DFT results

| Formula | Space group | Case | Theory | Result |
|---|---|---|---|---|
| Li$_3$Ag$_2$AuGa$_4$Al$_2$O$_{12}$ | #12 | Zn at the Ga position (ZnGa) | the study of a defect (r2SCAN, against HSE06's band edges) | ΔH$_f$ of the defect at E$_F$ = E$_{VBM}$ + E$_g$/2 in its most favorable growth limit -0.06 eV |
| Mg$_9$W$_{12}$(OH)$_2$S$_{24}$Cl$_{16}$ | #143 | N at the S position (NS) | the study of a defect (r2SCAN+rVV10, against HSE06's band edges) | ΔH$_f$ of the defect at E$_F$ = E$_{VBM}$ + E$_g$/2 in its most favorable growth limit 2.36 eV |
| YAlO$_3$ | #62 | Ni in an interstitial position (Ni$_{i}$) | the study of a defect (r2SCAN, against HSE06's band edges) | ΔH$_f$ of the defect at E$_F$ = E$_{VBM}$ + E$_g$/2 in its most favorable growth limit 5.82 eV; E$_f$(Ni_i) at E$_F$ = E$_{VBM}$ + E$_g$/2 with μ_Ni at its elemental value 5.82 eV |
| AlTiO2(AsO4) | C2 | interstitial F | the study of a defect (r2SCAN, against HSE06's band edges) | ΔH$_f$ of the defect at E$_F$ = E$_{VBM}$ + E$_g$/2 in its most favorable growth limit 1.78 eV; E$_f$(F_i) at E$_F$ = E$_{VBM}$ + E$_g$/2 with μ_F at its elemental value -1.08 eV |
| orthorhombic SiS2 | Ibam | Al on Si's site | the study of a defect (r2SCAN+rVV10, against HSE06's band edges) | ΔH$_f$ of the defect at E$_F$ = E$_{VBM}$ + E$_g$/2 in its most favorable growth limit 0.17 eV |
| cristobalite-type PON | #24 | Si at the P position (SiP) | the study of a defect (r2SCAN, against HSE06's band edges, with one trapped carrier's self-interaction removed) | ΔH$_f$ of the defect at E$_F$ = E$_{VBM}$ + E$_g$/2 in its most favorable growth limit 2.21 eV |
| B$_3$As$_2$P | #36 | H in an interstitial position (H$_{i}$) | the study of a defect (r2SCAN, against HSE06's band edges) | ΔH$_f$ of the defect at E$_F$ = E$_{VBM}$ + E$_g$/2 in its most favorable growth limit 2.87 eV |
| Cs2AgBiSe3 | P213 | interstitial H | the study of a defect (r2SCAN+rVV10, against HSE06's band edges) | ΔH$_f$ of the defect at E$_F$ = E$_{VBM}$ + E$_g$/2 in its most favorable growth limit 1.34 eV; formation energy of interstitial H⁺ with the Fermi level at the valence band maximum 0.28 eV |
| BiW$_2$S$_4$Cl$_3$ | #149 | P at the S position (PS) | the study of a defect (r2SCAN+rVV10, against HSE06's band edges) | ΔH$_f$ of the defect at E$_F$ = E$_{VBM}$ + E$_g$/2 in its most favorable growth limit 0.76 eV |